DFT results

Crystal  System  Method  Remark  Segregation energy from the same defect in bulk TiSi2 (negative if bound) [eV]
diffusion of the Ti self-interstitial along the (011) twin boundary in C54 TiSi2  with a the shortest axis and c the longest  RPBE  not checked against measurements  -1.38